Simulation summary

LiMn2P [F-43m]; DFT (r2SCAN); total magnetic moment per atom 0.50 Bohr magnetons per atom